When the reaction cyclo[C(CHCH3)CHCHCHCHCH]* → cyclo[C(CHCH2)CHCHCHCHCH]* + H* on Ru(0001) precovered with 2.0 CN per nm² (lateral cell area: 1.02 nm²) is calculated with RPBE//rev-vdW-DF2 (remark: not checked against measurements), the reaction energy (each species adsorbed separately) is -0.09 eV.